Computed values

formula; symmetry; theory; remark; energy of mixing from In4NP3 and Al4NP3 in the Cm structure [meV/atom]
Al1 In3 N1 P3; Cm; vdW-DF-cx; doubtful: it includes the strain energy of another functional's geometry; -29.72